Calculated properties

| formula | symmetry | method | V/N [Å^3/atom] |
|---|---|---|---|
| Mn3FeNi2Al6 | Cmmm | MACE-MPA-0 (machine-learned potential) | 12.5 |
| monoclinic nitrogen (N) | C2/c | rev-vdW-DF2 | 21.1 |
| hexagonal Be₅Zr | P6/mmm | hybrid DFT (HSE06) | 10.3 |
| tetragonal Mg₄NiTl | I422 | DFT (PBEsol) | 20.0 |